| formula | system | theory | remark | ICOHP(F-Si), mean for added F bonded to 1 Si [eV] | mean BO(F–Si) by ICOBI, added F bonded to 1 Si |
|---|---|---|---|---|---|
| F-covered Si(100) at 1.7 F atoms/nm², starting from the clean p(2×2) buckled-dimer surface | surface unit cell of 1.18 nm² | r2SCAN+rVV10 | from a provisional projection | -8.02 | 0.65 |
| rearranged form of amorphous Si3N4 with F and NH, after replacing 2.6 N per nm² by 3 F each | surface unit cell of 1.16 nm² | r2SCAN+rVV10 | a rebuilt layer, which a real surface needn't reach; from a provisional projection; one patch of a glass that a learned potential made | -8.96 | 0.67 |